Simulation summary

At the ωB97M-V//ωB97X-D3(BJ) level, the gas-phase dissociation WHF⁻ → WF + H⁻ (remark: not checked against measurements; a ground state's spin is unsure) shows a dissociation energy at 0 K of 3.62 eV.

At the r2SCAN+rVV10 level, a freestanding (111)-oriented monoclinic Hf0.5Zr0.5O2 (P21/c) thin film with a thickness of 3 cation layers (plane-by-plane Hf/Zr ordering, uncovered surfaces) (remark: not checked against measurements; the k-mesh can miss a band edge) shows an electron affinity (from the bulk band edge, mean of both faces) of 3.02 eV.

At the rev-vdW-DF2 level, the band of the O-H stretch of OH bonded to two Al (the higher in wavenumber of 2 such; 3 modes per cell) at the reacting site after the step O-H* + O-HfCl3* → (O)2HfCl2* + HCl (earlier: HfCl4 binds at O-H and loses Cl as HCl) on hydroxyl-covered (0001) face of alpha-Al2O3 with 15.3 bridged OH groups/nm² (cell area 1.4 nm²) (remark: such values missed their lab check in r2SCAN+rVV10; the product may have lower forms) shows a harmonic wavenumber (intensity-weighted mean) of 3711 cm-1.

According to DFT-r2SCAN, an O atom (neighbours Ga at 1.87 Å (which has 4 O), Ga at 2.07 Å (5 O), Zn at 2.20 Å (5 O), In at 2.21 Å (5 O); 3.01 Å from the defect) at interstitial H (charge -1; as H on metal; nearest metals Zn at 1.6 Å, In at 2.2 Å, Ga at 2.2 Å, Ga at 3.3 Å and Zn at 3.6 Å) in amorphous phase of In-Ga-Zn-O with 1:2:1 cation stoichiometry (remark: such values missed their lab check; a learned potential made the glass; usually not the lowest form at this charge; includes a lasting rearrangement of the glass) has a quadrupole coupling C_Q of ¹⁷O of 3.43 MHz and a field-gradient asymmetry η of 0.81.

According to scalar-relativistic LDA, a pair of neutral O and Pb atoms in vacuum (lowest-energy state found, with respect to the isolated atoms) (remark: not checked against measurements; lacks spin-orbit coupling, which matters here) has an interaction energy (0.9 Å apart) of 123.0 eV, an interaction energy (1 Å apart) of 76.02 eV, an interaction energy (1.1 Å apart) of 45.46 eV, an interaction energy (1.2 Å apart) of 25.10 eV, an interaction energy (1.3 Å apart) of 12.05 eV and an interaction energy (1.4 Å apart) of 3.848 eV.

At the B2GP-PLYP-D3(BJ)//ωB97X-D3(BJ) level, the gas-phase dissociative electron attachment e⁻ + styrene → Ph⁻ + C2H3 (remark: not checked against measurements) shows a thermochemical threshold energy at 0 K of 3.90 eV.

According to r2SCAN-D4//ωB97X-D3(BJ), the gas-phase dissociative ionization e⁻ + SiMe3(SMe) → SiMe2(SMe)⁺ + CH3 + 2 e⁻ (remark: not checked against measurements) has a thermochemical threshold energy at 0 K of 9.62 eV.

At the r2SCAN+rVV10 level, an N atom (bonded to 2 C) of intact adsorbed 1,2,4-triazole on ruthenium (0001) bearing a complete H adlayer in the fcc positions (adsorbed at an areal density of 0.99/nm²) shows a shortest bond length N-C of 1.32 Å, a longest bond length N-C of 1.35 Å and a height above the adsorbate-free surface's top heavy atom of 4.7 Å.

According to HSE06-D3(BJ)//r2SCAN+rVV10 with a ωB97M-V cluster correction, the etch step (*Ge)(*Si)GeCl2 + HCl(g) → (*Si)GeCl3 + *GeH (HCl breaking the Ge-Ge back bond; once the site has reacted with 1 Cl2) on Si0.5Ge0.5(100)-(2×1), with one Cl on each dimer atom (at the Ge that starts bonded to Cl at 2.18, Cl at 2.27, Si at 2.44 and Ge at 2.52 Å, whose 2.52 Å bond breaks, 1.22 nm² cell) (remark: not checked against measurements; includes the strain of a crowded layer; one random arrangement of the alloy) has an adsorption energy before reaction (negative if bound) of -0.16 eV and a reaction energy (from the separated reactants to the product) of -0.41 eV.

According to optB88-vdW//r2SCAN+rVV10, SiH3(NSi2H6) adsorbed on bare Cu(111) (0.88 nm² cell) (remark: not checked against measurements) has a molecular adsorption energy (negative if bound) of -0.30 eV.

According to r2SCAN+rVV10, antipolar orthorhombic (Pbca) ZrO2 with Y on 6.25% of the cation sites and compensating vacancies on 1.56% of the O sites (clamped to the polar phase's (001) plane at +1% biaxial strain, in its own lowest orientation, one quasi-random Zr30Y2O63 cell) has a mean Bader charge of Y of 2.24 e, a mean Bader charge of Zr of 2.69 e and a mean Bader charge of O of -1.35 e.

According to ωB97M-V/SMD//B3LYP-D4, the aqueous cleavage of the Si-O bond of Si(OH)2-O in the ring Si(OH)2O(Si(OH)2O)2 (a cluster model of strained SiO2) by water (helped by H3PO4) (3 extra explicit H2O, [etchant] = 1 M, associative pathway) (remark: this method missed its lab check; the change with temperature is unreliable) has a Gibbs energy barrier at 80 °C (largest rise from the reactants or any minimum reached first) of 86.5 kJ/mol, a log10 of the Eyring rate per bond in s⁻¹ (80 °C, 1 mol/L of etchant) of 0.1, a Gibbs energy barrier at 160 °C (largest rise from the reactants or any minimum reached first) of 107.4 kJ/mol and a log10 of the Eyring rate per bond in s⁻¹ (160 °C, 1 mol/L of etchant) of 0.0.

At the r2SCAN + Boltzmann transport with a constant mean free path level, Hf5CuSb3 [P63/mcm] (r2SCAN-relaxed structure) (remark: not checked against measurements) shows a transverse orbital magnetoresistance Δρ/ρ (averaged over three axes, with field times mean free path at 100 T nm) of 2.9 %, a transverse orbital magnetoresistance Δρ/ρ (averaged over three axes, with field times mean free path at 1000 T nm) of 56 %, a longitudinal orbital magnetoresistance Δρ/ρ (averaged over three axes, with field times mean free path at 100 T nm) of 1.5 % and a longitudinal orbital magnetoresistance Δρ/ρ (averaged over three axes, with field times mean free path at 1000 T nm) of 24 %.

At the PBE0-D3(BJ)/SMD//B3LYP-D4 with no outer waters level, the aqueous conversion of [Pb(C2H2N3)(H2O)3]⁺ (distorted seesaw, singlet, ligand bound by 1 ring N) to [Pb(C2H2N3)(H2O)4]⁺ (square pyramidal, singlet, ligand bound by 1 ring N) (balanced by liquid water; ligand, in any protonation state: 1,2,4-triazole) (remark: not checked against measurements) shows a standard Gibbs energy change at 25 °C of 4.7 kJ/mol.

At the DFT-r2SCAN level, an O atom (bonded to 3 Ga; 2.85 Å from the defect) at an O vacancy (charge +2; the missing O was bonded to 3 Ga; nearest metals Ga at 2.0 Å, Ga at 2.1 Å, Ga at 2.2 Å, Ga at 2.9 Å and Ga at 3.5 Å) in amorphous phase of In-Ga-Zn-O with 1:4:1 cation stoichiometry (remark: such values missed their lab check; a learned potential made the glass; includes a lasting rearrangement of the glass) shows a quadrupole coupling C_Q of ¹⁷O of 5.32 MHz and a field-gradient asymmetry η of 0.59.

According to PBE0-D3(BJ)/SMD//B3LYP-D4 with no outer waters, the aqueous half-reaction [SbCl2(OH)4]⁻ + 2 H⁺ + 2 e⁻ ⇌ [SbCl2(OH)2]⁻ + 2 H2O (remark: the same calculation in ωB97M-V/SMD missed its lab check; the method's mean absolute error on like measurements is 0.38 V) has a standard reduction potential vs SHE of 0.78 V.

At the r2SCAN-D4/SMD//B3LYP-D4 with 12 explicit outer waters level, the aqueous [Ru(SO4)(H2O)5]⁺/[Ru(SO4)(H2O)5] redox couple (ligand, in any protonation state: sulfate) (remark: the method's mean absolute error on like measurements is 0.30 V; a structure keeps a stray imaginary mode) shows a standard reduction potential vs SHE of -0.24 V.

According to rev-vdW-DF2, the reaction HCl* + O* → OH* + Cl* on Ni/Si-terminated NiSi(111) precovered with 10.4 O per nm² (1.16 nm² cell) (remark: this method missed its lab check on clean surfaces' barriers; the layer has a lower arrangement that the search missed; the surface itself rearranges; the layer rearranges into a higher form than its reference, and a lower one may exist; the search may have missed a lower arrangement of the layer; may include a further rebuilding of the surface; it binds differently on the clean surface; the top lies below the separated reactants or products) has an energy of the transition state less that on the clean surface, both relative to the gas of -0.38 eV.

According to DFT-r2SCAN, N on O's site in amorphous InGaZnO4 of low density (4.75 g/cm³) (charge +1, as N bonded to an O, with O bonded to In at 2.11 Å, and N bonded to Ga at 1.90 Å, In at 2.11 Å, In at 2.24 Å) (remark: a learned potential made the glass) has a O-N bond length of 1.463 Å, a highest harmonic wavenumber of the defect's atoms, with the host held of 856 cm-1, a Bader charge of that O of -0.80 e and a Bader charge of that N of -0.88 e.

According to transition-state theory on optB88-vdW//r2SCAN+rVV10, the reaction [C5H14NSi]* + Ta(NMe2)5 → NMe2* + [C5H14NSi]Ta(NMe2)4* (Ta(NMe2)5 = pentakis(dimethylamido)tantalum) at a full inhibitor layer of (dimethylamino)trimethylsilane (bound by SiMe3(NMe2) → SiC5H14N* + ½ H2; 2.0 per nm²) on bare W(110) (1.48 nm² cell, gas at 10 Pa) (remark: not checked against measurements; from a constrained structure, not a true saddle; the final products' energy is unknown; with estimated vibrations) has a log10 of the net rate per site in s⁻¹, ignoring competing reactions (150 °C) of -49.8, a log10 of the net rate per site in s⁻¹, ignoring competing reactions (250 °C) of -41.5 and a log10 of the net rate per site in s⁻¹, ignoring competing reactions (350 °C) of -35.8.

According to rev-vdW-DF2//r2SCAN+rVV10, O3/monolayer WSe2, freestanding (0.66 intact molecules per nm²) (remark: not checked against measurements; the gap nearly closes, so it's sensitive to the cell and method) has an adsorption energy (negative if bound) of -0.34 eV.

At the HSE06-D3(BJ)//r2SCAN+rVV10 level, the etch step (*N)SiF3 + PF5(g) → *N(PF4) + SiF4(g) (PF5 breaking the last Si-N back bond; once the site has reacted with 2 HF; the site also has a dative bond) on (0001) surface of β-Si3N4 with 6.0 NH2 nm⁻² and 6.0 NH nm⁻² (1.50 nm² surface cell) (remark: r2SCAN+rVV10 missed its lab check on barriers; a higher saddle may lie on the way; other bonds change too; the by-product is still bonded; the reference surface relaxed to a lower form) shows a reverse barrier (from the adsorbed products) of 1.39 eV.

According to DFT (LDA), perovskite SrTiO3 with 1 Zr for Ti in 8 formula units (stress-free) (remark: not checked against measurements) has an energy relative to 0.875 perovskite SrTiO3 + 0.125 perovskite SrZrO3 of 46.7 meV per formula unit.

According to HSE06 on r2SCAN geometries, a Ga atom (neighbours O at 1.81, 1.84 and 1.86 Å; nearest metal Ga at 2.73 Å; 1.86 Å from the defect) with the most spin in its sphere at an O vacancy holding one H (charge 0; as H on metal; the missing O was bonded to 2 Ga and 1 Zn; nearest metals Ga at 1.8 Å, Ga at 2.0 Å, Zn at 2.4 Å, Ga at 3.1 Å and Ga at 3.1 Å) in a-Ga-Zn-O (cation ratio Ga:Zn = 5:1) (remark: not checked against measurements; a learned potential made the glass; this method's Ga and In couplings were 30 to 70% too small in two measured radicals; the isotropic part lacks core polarization; this form is never the stable one in HSE06) has an isotropic ⁶⁹Ga hyperfine coupling of 972 MHz, a principal ⁶⁹Ga hyperfine value (smallest in size) of 905 MHz, a principal ⁶⁹Ga hyperfine value (middle in size) of 909 MHz and a principal ⁶⁹Ga hyperfine value (largest in size) of 1101 MHz.